Calculated properties

## TaNb3N4 (space group R-3m), pressure: 2 GPa
PBE results
V/N: 10.7 A^3/atom

## RuCo2NiSi8 (space group Cmmm)
PBEsol results
V/N: 13.2 A^3/atom